| formula | system | theory | remark | Bader charge of the attacked Zr [e] | Bader charge of the leaving O [e] | Bader charge of the molecule's N [e] | Bader charge of the transferred H [e] |
|---|---|---|---|---|---|---|---|
| ZrSiO₄ in non-crystalline form | reaction Zr-O + NH3 → Zr-NH2 + H-O of one molecule with one Zr-O bond, one representative 2.19 Å bond, the attacked zirconium having 7 O neighbours and the leaving O having 1 Si and 2 Zr neighbours at 102° and 105° from the bond, in the reacted configuration | r2SCAN+rVV10 | a learned potential made the glass; other bonds change too | 2.59 | -1.49 | -1.42 | 0.68 |